Computed values

Compound; Space group; System; Theory; Remark; Result
tetragonal Ca₂Ir₄ZnGa₃; P4̄m2; -; HSE06 hybrid DFT; -; D(E) averaged from about 0.2 eV below to about 0.2 eV above EF 0.263 states/eV per atom
tetragonal RbKBrI; P4/mmm; -; DFT-LDA; -; "mh* (harmonic average over directions) 1.070 m_0; modulus of rigidity (Hill average) 7.82 GPa; E_Hill 20.28 GPa; C11 27.84 GPa; C12 19.38 GPa"
trigonal Hf₃Zr₆Ti₃Fe₂Se₄; P31m; 6 GPa; r2SCAN meta-GGA; -; change in cell volume -4.135 %
tetragonal MgAu₂CoC; P4/mmm; lattice parameters set to MgRh₂CoC values; MS-B86bl; -; "D(E) averaged from about 0.2 eV below to about 0.2 eV above EF 0.441 states/eV per atom; spin polarization near EF -61.73 %; maximum atom-resolved spin moment 1.243 Bohr magnetons"
cubic aluminum nitride; F4̄3m; applied [110]–[001] shear of +4.5%; MGGAC; -; mh* (harmonic average over directions) 0.736 m_0
Ni7Pt2; P-31m; -; EAM (force field); -; "modulus of rigidity (Hill average) 70.54 GPa; E_Hill 188.8 GPa; C11 311.3 GPa; C12 152.8 GPa; C13 125.6 GPa; C33 320.2 GPa"
orthorhombic Mg₄Sn₃S₇; Imm2; -; HSE06 hybrid DFT; -; computed minimum direct band gap 1.104 eV
orthorhombic SnSi₄Ge₅; Imm2; applied [100]–[001] shear of +6.75%; r2SCAN0; doubtful; computed minimum direct band gap 1.339 eV
orthorhombic AlZrSc₅Sn; Amm2; -; r2SCAN meta-GGA; -; atomic volume 22.1 Å3/atom
orthorhombic SrTaNO₂; Ima2; -3% (001) biaxial strain; HSE06 hybrid DFT; -; "d_max from Sr to its first coordination shell 3.178 Å; lattice strain Δd/d0 of the (001) planes 2.837 %"
trigonal Co₂CuAl₃; P3m1; -; DFT-LDA; -; magnetic moment 0.48 Bohr magnetons per atom
monoclinic molybdenum ditelluride; P2₁/m; 1 GPa; r2SCAN+D3(BJ); -; "d_max from Te to its first coordination shell 2.814 Å; change in cell volume -3.021 %"
PuRhIn; P-62m; -; DFT (PBEsol); not the ground state; "D(E) averaged from about 0.2 eV below to about 0.2 eV above EF 2.681 states/eV per atom; spin polarization near EF 76.34 %; maximum atom-resolved spin moment 4.843 Bohr magnetons"
MnFe3Ga4; P4/mmm; -; MACE-MPA-0 (machine-learned potential); -; "C11 98.40 GPa; C12 111.8 GPa; C13 105.2 GPa; C33 158.2 GPa; C44 82.08 GPa"
tetragonal TiGeSe; P4/nmm; -; BEEF-vdW; -; formation enthalpy -0.72 eV per atom
Nb3Al2Mo4; P-3m1; -4.5% uniaxial strain along [1-100]; rev-vdW-DF2; -; D(E) averaged from about 0.2 eV below to about 0.2 eV above EF 0.631 states/eV per atom
monoclinic ZnPbHg₆Se₈; Pm; -; GAM; -; "E_onset (α = 10 μm⁻¹) 1.589 eV; reflectivity R(λ = 589 nm) 30.80 %; refractive index at 589 nm 3.219; absorption index k at 589 nm 0.898; refractive index at 193 nm 1.865; absorption index k at 193 nm 1.782"
monoclinic HfSnTe₄; C2/m; -; rev-vdW-DF2; -; atomic volume 32.2 Å3/atom
tetragonal Ta₄Pd; I4/m; 5 GPa; r2SCAN meta-GGA; -; change in cell volume -2.288 %
tetragonal Tl₂MnSiTe₄; I4̄2m; -; r2SCAN meta-GGA; -; maximum atom-resolved spin moment 4.503 Bohr magnetons
LiNbTe2; P63/mmc; -; MN12-SX; -; computed Eg 1.02 eV
hexagonal titanium monosulfide; P6̄m2; -; HSE12; -; computed Eg 0.00 eV
NbP2; C2/m; -2% biaxial strain in the (010) plane; SG4; -; atomic volume 15.0 Å3/atom
tetragonal HfPdCo; I4mm; -; r2SCAN meta-GGA; -; formation enthalpy -0.43 eV per atom
rhombohedral GdYSb₂; R3̄m; lattice parameters set to GdYAs₂ values; DFT (PBEsol); -; computed Eg 0.00 eV
monoclinic In₃GaTe₃Se; Cm; -; DFT (PBEsol); -; formation enthalpy -0.30 eV per atom
rhombohedral RbK₂Cu₃P₂; R3̄m; under uniaxial strain of +2.25% in the [112̄0] direction; r2SCAN+rVV10; -; "mh* (harmonic average over directions) 0.741 m_0; E_strained − E_unstrained 1.191 meV atom⁻¹; uniaxial stress σ (positive in tension) 0.726 GPa"
CsLaSTe; R3m; -3.6% biaxial strain in the (0001) plane; r2SCAN meta-GGA; -; atomic volume 36.1 Å3/atom
LaWO4; Cmmm; -; DFT (PBEsol); -; bulk elastic modulus 173 GPa
Hf3ZrNi4Ga2Sb2; C2; +1.2% uniaxial strain along [001]; HSE06 hybrid DFT; -; "d_max from Sb to its first coordination shell 2.584 Å; avg. transverse strain εT -0.277 %"
tetragonal CoPtPdSi₃; P4mm; 5 GPa; r2SCAN meta-GGA; -; change in cell volume -2.411 %
tetragonal Fe₂Ru₉Au; P4/mmm; -; DFT (PBEsol); -; atomic volume 13.1 Å3/atom